LDA on rescaled PBEsol geometries gives the (7 -1 1) face of Co (Fm-3m) (unreconstructed, vicinal to (100)) (remark: not checked against measurements) a work function of 4.98 eV.